DFT results

Within PBEsol, a lone W adatom on stepped Rh(111) at the B step (triangular microfacet) (remark: the adatom is metastable, as it's lower once it enters or rearranges the surface) is found to have a d$_{NN}$(Rh) at the step foot of 2.41 Å, a Bader atomic charge at the step foot of 0.81 e and a magnitude of the Hirshfeld-partitioned spin moment at the step foot of 0.00 μB.